First-principles data

With HISS, we obtain for a (001) slab of LaPdIn2 intermetallic (about 11 Å thick) an electronic DOS in a window of about ±0.2 eV centered on the Fermi energy of 0.400 states/eV per atom.